Calculated properties

[DD-RSH-CAM] ordered Sc₀.₁₂₅Al₀.₈₇₅N (No. 8), Asᵢ center, alloy with an ordered atomic arrangement (remark: a lower state may be missing; this method missed its lab check on levels): photoluminescence linewidth at 300 K for recombination of a conduction-band electron with the defect in charge state +1 = 0.61 eV